{"formula": "nickel diselenite (NiSe2O5)", "sg": "No. 15", "xc": "PBEsol+DMFT", "highest long-lived on-site d-electron moment in the paramagnetic (PM) phase [μ_B]": 1.886, "largest unscreened (instantaneous) d-shell local moment [μ_B]": 1.919}
{"formula": "YNi2GeP", "sg": "No. 107", "xc": "PBEsol+DMFT", "highest long-lived on-site d-electron moment in the paramagnetic (PM) phase [μ_B]": 0.051, "largest unscreened (instantaneous) d-shell local moment [μ_B]": 0.972}
{"formula": "MoCuAl4", "sg": "No. 123", "case": "Mn dopant on a Cu site, 1 in 4", "xc": "PBEsol+DMFT", "highest long-lived on-site d-electron moment in the paramagnetic (PM) phase [μ_B]": 2.789, "largest unscreened (instantaneous) d-shell local moment [μ_B]": 3.046}
{"formula": "BaTaRhO6", "sg": "No. 149", "case": "Cl dopant on an O site, 5.56% Cl", "xc": "PBEsol+DMFT", "highest long-lived on-site d-electron moment in the paramagnetic (PM) phase [μ_B]": 1.456, "largest unscreened (instantaneous) d-shell local moment [μ_B]": 1.927}
{"formula": "Mn3FeAl2B4", "sg": "No. 8", "xc": "PBEsol+DMFT", "highest long-lived on-site d-electron moment in the paramagnetic (PM) phase [μ_B]": 0.773, "largest unscreened (instantaneous) d-shell local moment [μ_B]": 1.967, "quasiparticle mass renormalization": 1.944}
{"formula": "Sr2Cu2CoO2Se2", "sg": "No. 139", "case": "(100)-oriented surface, 5.8 Å film", "xc": "PBEsol+DMFT", "highest long-lived on-site d-electron moment in the paramagnetic (PM) phase [μ_B]": 2.731, "largest unscreened (instantaneous) d-shell local moment [μ_B]": 2.781}
{"formula": "PdAsO4", "sg": "No. 109", "xc": "PBEsol+DMFT", "highest long-lived on-site d-electron moment in the paramagnetic (PM) phase [μ_B]": 0.453, "largest unscreened (instantaneous) d-shell local moment [μ_B]": 1.209, "quasiparticle mass renormalization": 1.729}
{"formula": "FeCo3B4", "sg": "No. 6", "xc": "PBEsol+DMFT", "highest long-lived on-site d-electron moment in the paramagnetic (PM) phase [μ_B]": 0.639, "largest unscreened (instantaneous) d-shell local moment [μ_B]": 1.802}